atomic F adsorbed on bare Si(111), with adatoms and rest atoms (2×2), coverage 0.65 per nm² by r²SCAN+rVV10 (remark: the gap nearly closes, so it's sensitive to the cell and method) => adsorption-induced vacuum level shift 0.09 eV, absolute net spin population of the adsorbate from Hirshfeld analysis 0.00 μ_B
a Ge dangling bond (backed by three O) near the interface of GeO2 on Ge(001), 3.7 Å into the amorphous GeO2 from interface 2, total charge 0, reaction: Ge-H + H′2 → Ge-H′ + HH′ by r2SCAN meta-GGA (remark: one path at one site in one model; the products have a lower arrangement; not checked against measurements) => activation energy for the reverse reaction, E_a,r 2.86 eV, reaction energy 0.29 eV
amorphous SiO2 between TiN(001) electrodes with 1.7 more O per nm², interstitial O (2.0 Å into the amorphous SiO2 from the electrode's outer plane; nearest its centre are O at 0.0 Å, Si at 1.7 Å and Ti at 1.8 Å) in a stack by PBEsol on r²SCAN geometries (remark: atoms' shifts narrowly missed their lab check; one small model of the interface) => change in initial-state Si 2p binding energy caused by the defect at one atom 1.7 Å from its centre -0.03 eV, change in initial-state Ti 2p binding energy caused by the defect at one atom 1.8 Å from its centre 0.34 eV, change in initial-state N 1s binding energy caused by the defect at one atom 2.5 Å from its centre -0.19 eV, defect-induced ΔE_B(O 1s) (initial state, one atom 2.6 Å from the defect center, 3rd highest of 3 distinct values there) -1.30 eV, initial-state contribution to the defect-induced O 1s binding-energy shift ΔE_B of an individual atom 2.6 Å from the defect center (algebraically 2nd highest of 3 distinct shifts at that distance) -0.90 eV, initial-state O 1s core-electron binding energy shift (ΔCEBE) induced by the defect on one atom lying 2.6 Å from its centre, the highest in value of 3 classes at that radius 0.23 eV
rutile stannic oxide (P42/mnm, tetragonal), vacancy on the O sublattice, charge +1, spin 1/2, about C2v symmetry, nucleus: Sn with 6 O at 2.05 to 2.12 Å, 3.71 Å from the atom with the most spin by r²SCAN on HSE06 geometries => spin density integrated over the atom's Voronoi cell 0.013 electrons